| crystal | system | functional | remark | segregation energy relative to the middle of the film (negative = favorable) [eV per Y] |
|---|---|---|---|---|
| free-standing (111) slab of polar orthorhombic (Pca21) HfO<sub>2</sub> with 6 cation layers | c polar, 90 Å² 1×2 cell, 2 × (OH⁻ on the P+ surface, H⁺ on the P− surface), 2 Y replacing Hf in the outermost cation layer at P+, 1 oxygen vacancy per cell | one-shot HSE06 on r²SCAN+rVV10 orbitals and geometries | the same calculation in r2SCAN+rVV10 missed its lab check | -1.762 |
| a free-standing (001) film of 6 cation layers cut from polar orthorhombic (Pca21) ZrO2 | polar axis c, 1×2 cell, with 2 × (OH⁻ added on the positive face and H⁺ added on the negative face), doped with 2 Y for Zr and 1 O vacancy per 53 Å² cell, dopants in the outermost cation layer at the polarization's positive face | r²SCAN+rVV10 | this method missed its lab check; includes a lasting rearrangement of the host; the doped film is only metastable with the dopants in the middle; includes a rearrangement of a face with the dopants in the middle | -0.174 |
| vacuum-separated Hf<sub>0.5</sub>Zr<sub>0.5</sub>O<sub>2</sub> (-111) slab containing 6 cation layers and constructed from the monoclinic structure (space group P21/c) | Hf and Zr in alternate planes, bare, doped with 1 Y for Hf and 1 interstitial H per 44 Å² cell, dopants in the second cation layer | PBEsol on r²SCAN+rVV10 geometries | the same calculation in r2SCAN+rVV10 missed its lab check | 0.012 |